Calculated properties

thermal ALD of PtSi on Si-terminated PtSi(011) (axes b < a < c) from Pt(CH3)2(cod), then SiH2Cl2, doses: 10 Pa for 2 s then 100 Pa for 10 s, with 5 s purges, cod: 1,5-cyclooctadiene by a mean-field microkinetic model on RPBE//rev-vdW-DF2 (worse than guessing on published processes) (remark: this model missed its lab check; growth from the precursor alone may be false; the model has no sink for the precursor's carbon, so any that stays limits growth; some by-products' volatility is assumed; saturation is unsure, as dense layers rebuild the surface; no growth of PtSi, with solid SiC favoured; that may be false, as this functional puts deposition too far uphill) -> net growth per cycle (GPC) of Pt at 100 °C 0.00 atoms/nm², net growth per cycle (GPC) of Si at 100 °C 0.00 atoms/nm²